Simulation summary

Compound	Symmetry	System	Method	Remark	E_a of Ir net-transport diffusivity (not tracer) at 300 °C, ∥ c [eV]	log10 of the mass-transport (non-tracer) diffusion coefficient of Ir along the c axis in cm²/s at 100 °C	log10 of the mass-transport (non-tracer) diffusion coefficient of Ir along the c axis in cm²/s at 300 °C	log10 of the mass-transport (non-tracer) diffusion coefficient of Ir along the c axis in cm²/s at 400 °C
IrSi	Pnma	0.2 at.% excess Ir	PBEsol + transition-state theory with r2SCAN vibrations	the same calculation in r2SCAN missed its lab check on diffusion in compounds; the perfect crystal would probably distort at 0 K; a lower path may exist; the crystal distorts easily, so it may depend on the cell; may not be converged with the cell's size	2.25	-36.4	-25.7	-22.8